DFT results

compound & case & method & remark & intensity-weighted harmonic frequency ΣI_iω_i/ΣI_i [cm^-1] & harmonic wavenumber ν̃ of the deuterated analogue (D instead of H) [cm^-1] \\
\hline
(101)-oriented alpha-cristobalite SiO$_2$ with 4.9 Q3 Si-OH surface sites per nm² & band of the antisymmetric deformation of CH3 bonded to C (2 modes per cell) at the reacting site after the step O-H* + Hf(MeCp)2Me(OMe) → O-Hf(MeCp)Me(OMe)* + MeCpH, lateral cell size 1.6 nm² & r2SCAN+rVV10 & such values missed their lab check in r2SCAN+rVV10; the product may have lower forms & 1484 & 1059 \\